DFT results

r2SCAN+U gives La₂NiO₅ [Pc] a density of 6.76 g/cm3 and an energy relative to the most stable decomposition products of 115 meV atom⁻¹.

r2SCAN+rVV10 gives GeMoO₅ [P1̄] a formation energy from the elements of -2.0 eV atom⁻¹.

r2SCAN+rVV10 predicts that AgPb₃Se₃Br(100) surface [Pm3̄m] has a surface energy σ of 0.3 J/m2.

r²SCAN gives a (110)-oriented surface of ringwoodite (magnesium orthosilicate) a surface energy σ of 1.9 J/m2.